Simulation summary

Within revTPSS, Ir2Ni3 in I4/mmm is found to have a DOS within ~0.2 eV of EF of 1.473 states/eV per atom.

TiSnBr6 in Fm-3m was studied in SevenNet-0 (machine-learned potential), where its cell volume per atom equals 42.9 Å³ per atom.